First-principles data

## one Ta atom on free-standing monolayer 1H-WS2 with a vacancy of one W and three of its S neighbours (cut from the upper face), where it lands from above
r2SCAN+rVV10 results
remark: this method missed its lab check
z − z_mid, with z_mid the mid-plane of the sheet: 0.29 angstrom

## V adatom on a free-standing InSe monolayer containing a single top-layer Se vacancy, adsorption from the upper side, relaxed
r2SCAN+rVV10 results
remark: this method missed its lab check
z − z_mid, with z_mid the mid-plane of the sheet: 2.92 angstrom